DFT results

BaCaMg (C2/m), lead-on-magnesium substitution, 1 in 12
functional: r2SCAN
remark: doubtful: the average over energy may be far from the value at the Fermi level itself, and can even change the other way
DOS within ~0.4 eV of EF: 1.124 states/eV per atom

TiCoAl (I4mm), neutral Al vacancy, 27-atom cell
functional: HSE06
DOS within ~0.4 eV of EF: 0.561 states/eV per atom

NaLiBa2H6 (P4/mmm), neutral barium on the lithium site, 40-atom cell
functional: LAK
total magnetization of the cell: 1 Bohr magnetons
largest atomic spin magnetic moment: 0.093 Bohr magnetons

Cu8Se (I4/mmm), (100) surface, 7.8 Å film
functional: PBEsol
remark: doubtful: the cells may differ in a second way, such as a distortion that only some of them made, so their differences needn't come from the stated change
WF: 4.9 eV

BaLaF5 (C2/c), yttrium-on-barium substitution, 1 in 6
functional: r²SCAN+D3(BJ)
remark: doubtful: it includes the strain energy of another functional's geometry
substitution energy E_sub: 2.8 eV

BeAg2GeSe4 (I-4), bismuth-on-selenium substitution, 1 in 16
functional: r2SCAN
substitution energy E_sub: 2.1 eV

Sn4GeS4Se6 (Cm), sheet, 1 layer
functional: HISS
CBM depth below vacuum: 5.3 eV

Co3CuAl2 (P4mm)
functional: r²SCAN+rVV10
DOS within ~0.2 eV of EF: 0.682 states/eV per atom
spin polarization near the Fermi level: -47.03 %
largest atomic spin magnetic moment: 1.739 Bohr magnetons